formula	case	functional	surface preparation energy (distortion to the adsorption geometry) [eV]	deformation energy of the adsorbate [eV]	adsorbate-slab interaction energy, excluding deformation energies [eV]	E<sub>ads</sub>,nl (nonlocal dispersion part of the adsorption energy) [eV]
MeNH2 adsorbed on bare RuAl(110)	intact molecule, surface coverage 1.00 nm^-2	r2SCAN+rVV10	0.08	0.02	-1.46	-0.23